Simulation summary

polar Pca2₁ ZrO2 with cation-site fractions of 3.12% Lu and 3.12% Nb, 0 GPa, one Zr30LuNbO64 quasirandom supercell, lowest of the unconstrained ferroelectric switching paths found, 32 formula units by r²SCAN+rVV10 (remark: not checked against measurements) => switching barrier 35.1 meV per formula unit
atomic molybdenum on the Mo(110) surface precovered with iodine at 6.2 atoms/nm², surface cell area 1.12 nm² by optB88-vdW//rev-vdW-DF2 (remark: the same calculation in rev-vdW-DF2 missed its lab check on clean surfaces) => formation energy (against Mo(s)) 1.14 eV, change in adsorption energy from the clean surface (positive if weaker) 0.12 eV
the gas-phase dissociative electron attachment e⁻ + CuCp(C2Me2) → Cu(C2Me2)⁻ (as loosely held pieces) + Cp, C2Me2: 2-butyne by ωB97M-V//ωB97X-D3(BJ) (remark: not checked against measurements) => thermochemical threshold energy at 0 K 2.70 eV
interstitial H in amorphous In-Ga-Zn oxide (In:Ga:Zn = 3:1:2), charge -1, as a hydroxyl whose O is bonded to In at 2.16 Å, In at 2.17 Å, Zn at 2.25 Å, with the next O 1.88 Å from H by DFT (r2SCAN) (remark: a learned potential made the glass; this method's wavenumbers just missed their lab check) => harmonic O-H stretch wavenumber 3439 cm-1, O-H bond length 0.981 Å, Bader charge of H 0.60 e
amorphous InGaZnO4 (cooled at 270 K/ps), O atom (bonded to 1 In, 1 Ga and 1 Zn; 3.81 Å from the defect) at an O vacancy (charge +2; the missing O was bonded to 2 In, 1 Ga and 1 Zn; nearest metals In at 2.3 Å, Zn at 2.5 Å, In at 3.0 Å, Ga at 3.3 Å and Ga at 3.4 Å) by DFT (r2SCAN) (remark: such values missed their lab check; a learned potential made the glass; includes a lasting rearrangement of the glass) => quadrupole coupling C_Q of ¹⁷O 3.47 MHz, field-gradient asymmetry η 0.41
Pt2Si [I4/mmm, No. 139], O interstitial (O_i) by DFT (r2SCAN) => relaxation volume (216-site supercell) 12.0 Å³, distance from the defect atom to the nearest Si atom 1.66 Å, Bader charge of the O defect atom -1.30 e
Ru(CO)4* + O* → Ru(CO)3* + CO2* step on the (0001) surface of Ru by rev-vdW-DF2 (remark: this method puts whole depositions too far uphill) => reaction energy (each species adsorbed separately) 0.90 eV
bare TiN(100), H2O adsorbed on a full inhibitor layer of acetylacetone (enol) (bound by Hacac → C5H7O2* + ½ H2; 3.4 per nm²), 1.78 nm² cell by r²SCAN+rVV10 => shortest distance from the molecule's O to the surface's Ti 2.12 Å, shortest distance from the molecule's H to the surface's O 1.67 Å, elongation of the molecule's most stretched O-H bond on adsorption 4 %, net Bader charge of the adsorbed molecule 0.02 e
SiH2I2 on a distorted clean cubic TaN(100) surface, coverage 0.65 per nm², reacted: split into SiH2I (on Ta) and I (on Ta), 1 I-Si bond opened by rev-vdW-DF2 (remark: the same calculation in r2SCAN+rVV10 missed its lab check; the thin slab distorts; the surface is metastable, as it has a lower form; other products may be lower) => reactive adsorption energy from the gas (negative if exothermic) -3.41 eV
monoclinic (P21/c) ZrO2 with Sc on 6.25% of the cation sites, compensating vacancies on 1.56% of the O sites and uncompensated vacancies on 3.12% of the O sites, stress-free, one quasi-random Zr30Sc2O61 cell by DFT (r2SCAN) (remark: not checked against measurements) => mean static permittivity (at fixed strain) 20.1, mean optical permittivity 5.40, lowest principal static permittivity (at fixed strain) 17.1, middle principal static permittivity (at fixed strain) 20.9, highest principal static permittivity (at fixed strain) 22.3
Pca2₁ HfO2 with 6.25% Ba on cation sites, compensated by vacancies on 3.12% of O sites, ε_biax = +2%, (001) film, one Hf30Ba2O62 SQS, monodomain, axes: 1 long, 3 along P (P = 0 in fluorite) by DFT-LDA (remark: not checked against measurements) => piezoelectric constant d33,f of a clamped film (along its normal) -6.70 pm/V
α-quartz SiO2 [P3221, No. 154], Li interstitial paired with Sn substituting for Si (Li_i–Sn_Si), charge +1, atom: Sn with 4 O at 1.89 to 1.96 Å, part of the defect by DFT (r2SCAN) => Bader charge of Sn (ground state) 2.52 e
clean W(110), MoCl5 adsorbed on a full inhibitor layer of ethanethiol (bound by EtSH → C2H5S* + ½ H2; 6.1 per nm²), less one molecule per cell,, 1.48 nm² supercell by optB88-vdW//r²SCAN+rVV10 (remark: not checked against measurements; the inhibitors move aside, over an unknown barrier) => molecular adsorption energy (negative if bound) -3.69 eV
amorphous indium gallium oxide with an atomic In:Ga ratio of 1:1, Ga atom (bonded to 4 O; to 5 O without the defect; 2.36 Å from the defect) at an O vacancy holding one H (charge +1; as H on metal; the missing O was bonded to 2 In and 2 Ga; nearest metals In at 2.2 Å, Ga at 2.4 Å, Ga at 2.4 Å, In at 2.8 Å and Ga at 3.4 Å) by DFT (r2SCAN) (remark: not checked against measurements; a learned potential made the glass; without the cell's charged background, about 0.2 eV higher per unit of positive charge; with the core hole its sign may differ) => initial-state Ga 1s binding-energy shift (relative to its element's mean in the defect-free film) 0.14 eV, initial-state Ga 1s binding-energy shift (relative to the same atom without the defect) 0.00 eV
GaF3 adsorbed on hydroxylated α-Al2O3(0001), with 15.3 bridging OH per nm², coverage 0.73 per nm², intact by r²SCAN+rVV10 => shortest bond from adsorbate Ga to surface O 1.89 Å, shortest hydrogen bond (O-H···F, from the surface's H to the acceptor) 1.82 Å, largest change in Ga-F bond length on adsorption 0.062 Å
a free-standing (101) film of 6 cation layers cut from tetragonal (P42/nmc) HfO2, indexed on a 3.6 × 3.6 × 5.2 Å cell, bare, doped with 2 Sm for Hf and 1 O vacancy per 45 Å² cell, dopants in the outermost cation layer by one-shot HSE06 on r²SCAN+rVV10 orbitals and geometries (remark: not checked against measurements; the doped film is only metastable) => solution energy (taking up bixbyite Sm2O3 and giving off monoclinic HfO2) -1.057 eV per Sm
A-La2O3, native O interstitial paired with a native O interstitial (O_i–O_i), lowest-energy configuration for each charge state by hybrid DFT (HSE06) (remark: not checked against measurements) => lowest principal value of the elastic dipole (positive if it expands the crystal) (charge -4, Fermi level at the valence band top) 21.0 eV, middle principal value of the elastic dipole (positive if it expands the crystal) (charge -4, Fermi level at the valence band top) 24.6 eV, highest principal value of the elastic dipole (positive if it expands the crystal) (charge -4, Fermi level at the valence band top) 34.1 eV
the gas-phase ion-pair formation e⁻ + Ge(OH)(Me-amd) → Ge(Me-amd)⁺ + OH⁻ + e⁻, Me-amd: N,N'-dimethylacetamidinato by ωB97M-V//ωB97X-D3(BJ) (remark: not checked against measurements) => thermochemical threshold energy at 0 K 8.06 eV
amorphous indium zinc oxide with an atomic In:Zn ratio of 1:2, Zn atom (bonded to 4 O; 3.43 Å from the defect) at interstitial H (charge -1; as a hydroxyl; nearest metals Zn at 2.5 Å, Zn at 2.5 Å, Zn at 2.6 Å, Zn at 2.6 Å and In at 2.7 Å) by LAK on r²SCAN geometries (remark: such values missed their lab check; a learned potential made the glass; it may ionize in a larger cell; metals trap two of the electrons, and in HSE06 such forms are almost never as stable as charge +1) => quadrupole coupling C_Q of ⁶⁷Zn 31.8 MHz
the gas-phase reaction [Y(OEt)3]2 → 2 Y(OEt)3 by ωB97M(2)//PBE0-D3(BJ) (remark: not checked against measurements) => dissociation enthalpy at 298 K 275.7 kJ/mol
the reaction CCCCC* → CCC* + C2* on Al-terminated Al3Ta(110) by rev-vdW-DF2 => C-C distance in the transition state (breaking bond) 2.12 Å, magnitude of the transition state's imaginary frequency (rigid slab) 394 cm-1, zero-point correction to the forward barrier -0.02 eV
gas-phase reaction Ti(NMe2)3(SH) → Ti(NMe2)3 + SH by CCSD(T)//PBE0-D3(BJ) (remark: not checked against measurements) => bond dissociation enthalpy at 298 K 369.4 kJ/mol
Nb2Te3 [C2/m], r2SCAN structure, axes b < c < a by r²SCAN with spin–orbit coupling (remark: without dispersion, so weakly bound layers or chains may lie too far apart) => product ρλ of resistivity and mean free path (constant mean free path, from the conductivity's mean over directions) 67.7 ×10⁻¹⁶ Ω m²
amorphous In-Zn oxide (In:Zn = 1:1), O atom (neighbours Zn at 1.98 Å (which has 4 O), Zn at 2.00 Å (4 O), Zn at 2.06 Å (4 O), In at 2.17 Å (5 O); 2.73 Å from the defect) at an O vacancy (charge 0; the missing O was bonded to 3 In; nearest metals In at 1.8 Å, In at 1.9 Å, In at 2.7 Å, Zn at 3.0 Å and Zn at 3.3 Å) by r²SCAN ΔSCF (remark: not checked against measurements; a learned potential made the glass) => core-level O 1s binding-energy shift (relative to its element's mean in the defect-free film) 0.26 eV